Calculated properties

orthorhombic Cd3BiAs (space group Cmme, no. 67) was studied in DFT (LDA), where its density of states within about 0.2 eV of the Fermi level equals 0.349 states/eV per atom.
Within DFT-PBEsol, tetragonal Ag3Au (space group P4/mmm, no. 123) is found to have a density of states within about 0.2 eV of the Fermi level of 0.249 states/eV per atom.
tetragonal NiAg3 (space group P4/mmm, no. 123) (under uniaxial strain of -1.5% in the [110] direction) was studied in LAK (remark: doubtful), where its density of states within about 0.2 eV of the Fermi level equals 0.492 states/eV per atom.
Pt4SiGe5 (space group Imm2) (on the lattice of Sn4SiGe5) was studied in DFT (r2SCAN) (remark: doubtful: a control may not isolate what it is meant to, or may not be quite as described), where its density of states within about 0.2 eV of the Fermi level equals 0.543 states/eV per atom.
orthorhombic AuN2 (space group Fmmm, no. 69) was studied in DFT (LDA), where its density of states within about 0.2 eV of the Fermi level equals 0.679 states/eV per atom and its mean Fermi velocity equals 3.938 10⁵ m/s.
Within DFT-PBEsol, trigonal MoSiC2 (space group P3m1, no. 156) is found to have a density of states within about 0.2 eV of the Fermi level of 0.409 states/eV per atom, a shear modulus (Hill average) of 82.61 GPa, a Young's modulus (Hill average) of 221.3 GPa, an elastic constant C11 of 342.9 GPa, an elastic constant C12 of 158.9 GPa and an elastic constant C13 of 152.2 GPa.
rhombohedral Zr2NSe (space group R-3m, no. 166) was studied in DFT-PBE, where its density of states within about 0.2 eV of the Fermi level equals 0.431 states/eV per atom and its mean Fermi velocity equals 4.826 10⁵ m/s.
trigonal SnSbBr (space group P3m1, no. 156) (fixed SnAsBr cell) was studied in DFT (LDA), where its density of states within about 0.2 eV of the Fermi level equals 0.477 states/eV per atom and its mean Fermi velocity equals 5.784 10⁵ m/s.
Within DFT (LDA), cubic Laves phase ZrCo2 (fixed ZrCr2 cell) is found to have a density of states within about 0.2 eV of the Fermi level of 1.446 states/eV per atom and a largest spin moment on one atom of 0.001 μB.
Within DFT (LDA), MoIrSe4 (space group P2/m) is found to have a density of states within about 0.2 eV of the Fermi level of 0.806 states/eV per atom, a spin polarisation near the Fermi level of 23.08 % and a largest spin moment on one atom of 1.072 μB.
orthorhombic Hf2NSe (space group Pmm2, no. 25) was studied in vdW-DF2, where its density of states within about 0.2 eV of the Fermi level equals 0.474 states/eV per atom and its mean Fermi velocity equals 3.246 10⁵ m/s.
Within DFT-PBE, orthorhombic FeCo2NiB2 (space group Fmm2, no. 42) is found to have a density of states within about 0.2 eV of the Fermi level of 1.006 states/eV per atom, a spin polarisation near the Fermi level of -48.36 % and a largest spin moment on one atom of 1.917 μB.